First-principles data

| Formula | Symmetry | System | Theory | Result |
|---|---|---|---|---|
| Sr2NbAuO6 | Fm-3m, No. 225 | - | HSEsol | calculated VBM–CBM gap 0.00 eV |
| tetragonal Sr$_{2}$TiBiO$_{6}$ | P4/mmm | on the lattice of Sr2TiNbO6 | PBE | average nearest-neighbor distance ⟨d$_{NN}$⟩ 2.101 Å; average Bi-site bond length (6 nearest neighbors) 2.048 Å |
| cubic AlB$_{3}$P$_{4}$ | P$\bar{4}$3m | +1.5% uniaxial strain along [111], other dimensions held | PBEsol | lowest q = 0 optical phonon frequency ν$_{opt}$ (minus sign if imaginary) 209.2 1/cm |
| rhombohedral HfSi$_{2}$N$_{4}$ | R3m | - | GFN1-xTB (tight binding) | atomic volume 10.1 Å^3/atom |